Compound & Case & Theory & Remark & Nuclear quadrupole interaction constant C_Q(¹¹⁵In) [MHz] \\
\hline
amorphous InGaZnO$_{4}$ with a low mass density of 5.24 g cm⁻³ & In atom (bonded to 5 O; 3.98 Å from the defect) at an O vacancy holding one H (charge -1; as H on metal; the missing O was bonded to 2 Ga and 1 Zn; nearest metals Zn at 1.5 Å, Ga at 1.7 Å, Ga at 2.1 Å, In at 3.3 Å and In at 3.8 Å) & LAK on r2SCAN geometries & such values missed their lab check, which had only other elements; a learned potential made the glass; metals trap two of the electrons, and in HSE06 such forms are almost never as stable as charge +1 & -248 \\